First-principles data

Formula, Space group, Case, Theory, Result
RuFe2Ni(110), P4/mmm, film thickness 4.2 Å, PBEsol, nearest-neighbor distance averaged over all atoms 2.432 angstrom; film thickness measured between the outermost atomic centers 2.457 angstrom; separation of the closest pair of atoms 2.421 angstrom
WMo2, -, "(010) thin film, film thickness ~9 Å, {110}-oriented with respect to the parent cubic axes, Ru in place of the outermost Mo", PBEsol, nearest-neighbor distance averaged over all atoms 2.595 angstrom; vertical height h between the lowest and highest atoms 6.691 angstrom; dNN between a substituted site and the rest of the film 2.568 angstrom